Simulation summary

Crystal; Case; Method; Remark; Result
amorphous Hf2Si2O5N2; reaction Si-O + HBr → Si-Br + H-O of one molecule with one Si-O bond, at one 1.6 Å bond picked for a low transition state and for a low product, with the attacked Si bonded to 3 O and 1 N, and the leaving O to 1 Si and 1 Hf at an angle of 137° to the bond; rev-vdW-DF2 on r2SCAN+rVV10 geometries; "barely checked against measurements; a learned potential made the glass; other bonds change too; probably about 0.2 eV too low, to judge by coupled cluster on molecules; the search is unsure in glasses with a metal; the highest of 2 saddles; includes the molecule's move from another atom, where it may react more easily; the attacked bond doesn't fully break"; activation barrier ΔE‡ referenced to the molecule's most stable precursor state at the bond 0.45 eV
monoclinic (P21/c) ZrO2 with Al on 12.5% of the cation sites and compensating vacancies on 3.12% of the O sites, with the dopants clustered on neighbouring sites; stress-free, Zr28Al4O62 cell; r2SCAN+rVV10; -; "effective coordination number of Al 5.1; average first-shell bond length of Al 1.908 angstrom; effective coordination number of Zr 6.5; average first-shell bond length of Zr 2.130 angstrom; effective coordination number of O 3.3; average first-shell bond length of O 2.099 angstrom"
gaseous Cu(Me-amd)2; name: bis(N,N'-dimethylacetamidinato)copper; B2GP-PLYP-D3(BJ)//ωB97X-D3(BJ); "not checked against measurements; the double hybrid and the other functionals disagree"; EA_ad (rearranged anion structure) 2.51 eV
reaction Ru(chd)(CO)3* → Ru(chd)(CO)2* + CO* on Ru(10-15) precovered with 5.9 O per nm²; 1.69 nm² cell, chd: 1,3-cyclohexadiene; rev-vdW-DF2; "this method missed its lab check on clean surfaces' barriers; the layer rearranges into a higher form than its reference, and a lower one may exist; the search may have missed a lower arrangement of the layer; it binds differently on the clean surface"; ΔE_a,app (covered − clean), with gas-phase reference states 1.53 eV